Calculated properties

With binary-encounter-Bethe (BEB) theory on Hartree-Fock orbitals with an ωB97M-V threshold, we obtain for gaseous SbH2(NHtBu) (name: (tert-butylamido)dihydridoantimony) (remark: not checked against measurements) a total electron-impact ionization cross section at 70 eV of 18.3 Å², a total electron-impact ionization cross section at 100 eV of 17.5 Å², a total electron-impact ionization cross section at 200 eV of 13.6 Å², a total electron-impact ionization cross section at 500 eV of 7.83 Å² and a total electron-impact ionization cross section at 1000 eV of 4.71 Å².

With r2SCAN meta-GGA, we obtain for Rh_{i} in tantalum mononitride in P-6m2, #187 (remark: not checked against measurements) a solution energy (against bulk Rh) of 11.14 eV.

Calculations on the Al_Ru-O_i pair in ruthenium metal in P63/mmc, #194 (supercell size: 96 sites) with r2SCAN meta-GGA (remark: not checked against measurements; only an order of magnitude, with no vibrational entropy) yield a log10 of the equilibrium pairing constant (the pairs' concentration over the product of the lone atoms', all per host atom, in dilute solution at 100 °C) of 16.6 and a log10 of the equilibrium pairing constant (the pairs' concentration over the product of the lone atoms', all per host atom, in dilute solution at 400 °C) of 9.2.

Calculations on Zr at the coincidence boundary between Mo (110) and 3C-SiC (111) terminated by Si (on the most open Mo position, 1 solute per 0.84 nm², 6:5 surface-cell ratio, 19.5° in-plane rotation, SiC under 2.3% and 0.2% strain) with r2SCAN meta-GGA (remark: not checked against measurements; an idealized interface, with no sites tried inside the SiC) yield a segregation energy from a substitutional site in bulk Mo (negative if bound) of -0.95 eV.

With RPBE//rev-vdW-DF2, we obtain for AlCl3 adsorbed on Al-terminated Al3Ta(110) precovered with 8.6 CH3O per nm² (1.4 nm² cell) (remark: the same calculation in rev-vdW-DF2 missed its lab check on clean surfaces; the surface itself rearranges; the layer rearranges into a lower form than its reference; it may split as it lands) an adsorption energy (negative if bound) of 0.14 eV.

With binary-encounter-Bethe (BEB) theory on Hartree-Fock orbitals with an ωB97M-V threshold, we obtain for gaseous GeOBr (name: bromooxogermanium) (remark: this method missed its lab check; its ionization threshold is unsure) a peak total electron-impact ionization cross section of 8.03 Å².

Calculations on amorphous TaC with one Ta atom replaced by K (site average) with r2SCAN meta-GGA (remark: not checked against measurements; a learned potential made the glass) yield a substitution energy (against bulk K and bulk Ta) of 4.42 eV.

Calculations on Cl_{i} in CuAl in C2/m, #12 (β = 125° cell, defect forces one Cu out of its lattice position) with r2SCAN meta-GGA yield a distance from the Cl defect atom to the nearest Cu site of the perfect lattice of 1.28 Å.

With HSE06 hybrid DFT, we obtain for C on O's site next to Ca on Ga's site in β-Ga2O3 in C2/m (charge 0, spin 1/2, on the O site with 3 Ga at a mean 1.91 Å and the Ga site with 6 O at a mean 2.00 Å, about C1 symmetry, nucleus: O with 3 Ga at 1.83 to 1.99 Å, 2.71 Å from the atom with the most spin) a principal ¹⁷O hyperfine value (smallest in size) of -18.5 MHz, a principal ¹⁷O hyperfine value (middle in size) of -18.9 MHz, a principal ¹⁷O hyperfine value (largest in size) of -33.0 MHz and a core-polarization part of the isotropic ¹⁷O hyperfine coupling of 3.33 MHz.

With HSE06 ΔSCF on r²SCAN+rVV10 geometries, we obtain for a Cl atom (bonded to Cl, and to Ga of the surface) of intact adsorbed Cl2 on clean GaAs(110) surface (surface coverage 0.74 nm⁻²) (remark: not checked against measurements; at best metastable, as a reacted form is lower; less sure, as electrons probably drifted into a level that the hole pulls down) a core-level Cl 2p3/2 binding-energy shift (relative to Cl bonded to Cl in gaseous Cl2) of -3.87 eV.

Calculations on an O atom (bonded to 3 In; 3.56 Å from the defect) at an O vacancy with one H 3.6 Å away (charge -1; as H on metal; the missing O was bonded to 3 In and 1 Zn; the metals nearest to the vacant site are In at 1.7 Å, In at 2.0 Å, In at 2.3 Å, In at 3.5 Å and In at 3.9 Å) in amorphous In-Ga-Zn-O (In:Ga:Zn = 10:1:1) with r2SCAN meta-GGA (remark: not checked against measurements; a learned potential made the glass; it may ionize in a larger cell; metals trap two of the electrons, and in HSE06 such forms are almost never as stable as charge +1; without the cell's charged background, about 0.2 eV higher per unit of positive charge; with the core hole its sign may differ) yield an initial-state O 1s binding-energy shift (relative to its element's mean in the defect-free film) of -0.62 eV and an initial-state O 1s binding-energy shift (relative to the same atom without the defect) of 0.05 eV.

With r²SCAN ΔSCF on r²SCAN+rVV10 geometries, we obtain for a Cl atom (in Cl3Si; bonded to Si; one of 2 alike) of reacted SiHCl3 (split into Cl3Si (on Pd) and H (on Pd)) on clean (111) surface of palladium (surface coverage 0.95 nm⁻²) (remark: not checked against measurements; other products may be lower) a core-level Cl 2p3/2 binding-energy shift (relative to Cl bonded to Si in gaseous SiHCl3, after adding the adsorbate-free surface's work function) of -3.06 eV, an initial-state part of the Cl 2p3/2 shift (relative to Cl bonded to Si in gaseous SiHCl3, after adding the adsorbate-free surface's work function) of -0.33 eV and a final-state (screening) part of the Cl 2p3/2 shift (relative to Cl bonded to Si in gaseous SiHCl3, after adding the adsorbate-free surface's work function) of -2.73 eV.

Calculations on CCHCHCHO(ads) → CHCHCHC(ads) + O(ads) on the Pt(111) surface with RPBE//rev-vdW-DF2 (remark: not checked against measurements) yield a reaction energy (each species adsorbed separately) of 0.51 eV.

Calculations on orthorhombic antipolar HfO2 (space group No. 61, Pbca) containing europium on 6.25% of its cation sites and charge-balancing oxygen vacancies on 1.56% of its O sites (unstressed, disorder represented by a single Hf30Eu2O63 quasirandom cell) with DFT-LDA (remark: not checked against measurements) yield an energy relative to the polar Pca21 phase of -10.6 meV per formula unit.

With DFT (PBEsol), we obtain for the band of the rock of CH3 bonded to N (mixed with the antisymmetric N-C stretch of CH3 bonded to N; the 2nd highest in wavenumber of 3 such; one mode per cell) at the reacting site before the step O-Hf(C5H5)(NMe2)(OH)* + H2O → O-Hf(C5H5)(OH)2* + HNMe2 (earlier: HfCp(NMe2)3 binds at O-H and loses NMe2 as HNMe2, then H2O replaces the grafted group's NMe2 with OH, releasing HNMe2) on α-cristobalite SiO2(101) with a single-silanol density of 4.9 nm⁻² (1.6 nm² surface cell) (remark: not checked against measurements) an infrared intensity (per cell, field normal to the surface) of 1.4 km/mol.

Calculations on a Ga atom (bonded to 4 O; 3.42 Å from the defect) at an O vacancy (charge +2; the missing O was bonded to 1 In and 3 Zn; nearest metals Zn at 2.0 Å, Zn at 2.5 Å, In at 2.5 Å, Zn at 2.9 Å and Zn at 3.2 Å) in amorphous InGaZnO4 with a low mass density of 4.75 g cm⁻³ with r2SCAN meta-GGA (remark: not checked against measurements; a learned potential made the glass; without the cell's charged background, about 0.2 eV higher per unit of positive charge; with the core hole its sign may differ) yield an initial-state Ga 1s binding-energy shift (relative to its element's mean in the defect-free film) of 0.31 eV and an initial-state Ga 1s binding-energy shift (relative to the same atom without the defect) of 0.05 eV.

Calculations on an O atom (bonded to 1 Ga and 3 Zn; 2.80 Å from the defect) at an O vacancy (charge 0; the missing O was bonded to 1 Ga and 2 Zn; nearest metals Zn at 1.6 Å, Zn at 1.6 Å, Ga at 2.4 Å, Zn at 2.7 Å and Zn at 2.8 Å) in amorphous GaZnO_x (Ga/Zn = 1/5) with LAK on r²SCAN geometries (remark: such values missed their lab check; a learned potential made the glass) yield a quadrupole coupling C_Q of ¹⁷O of -2.72 MHz.

With DFT (PBEsol), we obtain for cobalt in P63/mmc, #194 (biaxial tension, εxx = εyy, σzz = 0, z ⊥ (10-10)) a strain energy (at 0.8% biaxial strain) of 1.9 meV/atom, a strain energy (at 2% biaxial strain) of 11.0 meV/atom, a strain energy (at 4% biaxial strain) of 40.9 meV/atom and a strain energy (at 6% biaxial strain) of 86.4 meV/atom.

Calculations on a Zn atom (bonded to 5 O; 4.00 Å from the defect) at interstitial H (charge -1; as H on metal; nearest metals Zn at 1.6 Å, Zn at 1.6 Å, Ga at 3.0 Å, Zn at 3.5 Å and Zn at 3.6 Å) in amorphous Ga-Zn oxide (Ga:Zn = 1:2) with r2SCAN meta-GGA (remark: such values missed their lab check; a learned potential made the glass; usually not the lowest form at this charge; includes a lasting rearrangement of the glass) yield a quadrupole coupling C_Q of ⁶⁷Zn of 18.3 MHz and a field-gradient asymmetry η of 0.64.

Calculations on the aqueous cleavage of the Zr-O bond of ZrF3-OZr(OH)3 (a cluster model of ZrO2) by HF (3 further explicit waters, etchant at 1 mol/L, a path on which the metal first binds the new group) with ωB97M-V/SMD//B3LYP-D4 (remark: this method missed its lab check; the metal has fewer neighbors than in many solids, so may react far more easily than its film; the metal may hold too few waters; ωB97M-V's barriers on metals are below measured ones; forms with a further bridge, which can be much lower, were left out) yield a gas-phase electronic part of the Gibbs energy barrier at 25 °C of 40.3 kJ/mol, a continuum solvation part of the Gibbs energy barrier at 25 °C of 31.5 kJ/mol, a zero-point part of the Gibbs energy barrier at 25 °C of -7.8 kJ/mol, a thermal enthalpy part of the Gibbs energy barrier at 25 °C of -5.8 kJ/mol and an entropic (-TΔS) part of the Gibbs energy barrier at 25 °C of 9.3 kJ/mol.

Calculations on an O atom (bonded to 3 In; 2.85 Å from the defect) at an O vacancy holding two H (charge +2; as one H on metal and a hydroxyl; the missing O was bonded to 4 In; nearest metals In at 2.0 Å, In at 2.3 Å, In at 2.4 Å, In at 2.9 Å and In at 4.0 Å) in amorphous In2O3 with LAK on r²SCAN geometries (remark: such values missed their lab check; a learned potential made the glass; the sign means little, as η is near 1) yield a quadrupole coupling C_Q of ¹⁷O of -4.11 MHz.

Calculations on the reaction Si-O + HF → Si-F + H-O of one molecule with one Si-O bond in a-CaMgSi2O6 (at the saddle point for breaking a typical 1.65 Å bond between the Si under attack (4 O neighbors) and the leaving O (2 Si neighbors, bond angle 121°)) with r²SCAN+rVV10 (remark: a learned potential made the glass; other bonds change too) yield a Bader charge of the attacked Si of 3.23 e, a Bader charge of the leaving O of -1.54 e, a Bader charge of the molecule's F of -0.85 e and a Bader charge of the transferred H of 0.68 e.

Calculations on an O atom (bonded to 4 In at 2.17 to 2.23 Å) in amorphous InZnO_x (In/Zn = 2/1) (quenched structure 3, no defects) with LAK on r²SCAN geometries (remark: such values missed their lab check; a learned potential made the glass; the sign means little, as η is near 1) yield a quadrupole coupling C_Q of ¹⁷O of 2.21 MHz.

Calculations on randomly placed Pd atoms on Rh sites in Rh in Fm-3m (25.0 per 100 lattice sites, atoms at rest, averaged over directions) with PBEsol + Kubo-Greenwood yield a residual resistivity of 13.0 μΩ cm and a residual resistivity per defect concentration of 0.52 μΩ cm per % of sites.

With optB88-vdW//rev-vdW-DF2, we obtain for SiHCl3 on Ni/Si-terminated NiSi(111) + 1.9 dmap/nm² precoverage (1.54 nm² cell, dmap: 1-dimethylamino-2-propoxide) (remark: the same calculation in rev-vdW-DF2 missed its lab check on clean surfaces; the layer has a lower arrangement that the search missed; the clean surface's cell may differ in width) a change in adsorption energy from the clean surface (positive if weaker) of -0.05 eV.

Calculations on gaseous ScH(iPr)2 (name: hydridodiisopropylscandium) with ωB97M-V without VV10//ωB97X-D3(BJ) (remark: not checked against measurements) yield a mean static electronic polarizability of 17.7 Å³.

Calculations on iridium diffusing interstitially in vanadium mononitride in P-6m2, #187 with optB86b-vdW on r²SCAN geometries (remark: not checked against measurements; a lower path may be missing) yield a migration barrier (along [001]) of 0.93 eV, a upper bound on the migration barrier (in all three dimensions) of 1.21 eV and a solution energy at the highest saddle (against bulk Ir) of 14.13 eV.

With r²SCAN+rVV10, we obtain for Cu adatom on free-standing 1H-WSe2 monolayer with a WSe_6 vacancy, one W removed with all six nearest Se (at the lowest-energy site) a distance from the sheet's mid-plane of 0.00 Å, a Bader charge of Cu of -0.04 e, a Hirshfeld moment of Cu of 0.19 μB, a net spin moment of 5 μB and a shortest Cu-W distance of 2.82 Å.

With DFT (PBEsol), we obtain for In 3-mer on clean Si(100) reconstructed p(2×2) with buckled dimers (unreacted adsorbed state) (remark: the same calculation in r2SCAN+rVV10 missed its lab check) an energy of the heaped or upright form less the flat-lying form of 1.65 eV.

Calculations on an H atom (of a hydroxyl; nearest O at 0.983 and 1.80 Å; its O has Zn at 1.95 Å (which has 5 O), In at 2.10 Å (6 O)) at interstitial H (charge +1; as a hydroxyl; nearest metals Zn at 2.3 Å, In at 2.6 Å, Ga at 2.8 Å, Zn at 2.9 Å and Ga at 2.9 Å) in amorphous In-Ga-Zn oxide (In:Ga:Zn = 1:3:2) with HSE06 on r²SCAN geometries (remark: such values missed their lab check, which had only other elements; a learned potential made the glass; includes a lasting rearrangement of the glass) yield a quadrupole coupling C_Q of ²H of 0.237 MHz and a field-gradient asymmetry η of 0.09.

With r²SCAN ΔSCF, we obtain for an O atom (neighbours Ga at 1.82 Å (which has 4 O), Ga at 1.83 Å (4 O), Zn at 2.02 Å (5 O)) in amorphous GaZnO_x (Ga/Zn = 5/1) (quenched structure 3, no defects) (remark: not checked against measurements; a learned potential made the glass) a core-level O 1s binding-energy shift (relative to its element's mean in the defect-free film) of 0.36 eV.

Calculations on iron diffusing interstitially in tantalum monocarbide in Fm-3m, #225 with optB86b-vdW on r²SCAN geometries (remark: not checked against measurements) yield a migration barrier (in all three dimensions) of 2.02 eV and a solution energy at the highest saddle (against bulk Fe) of 7.14 eV.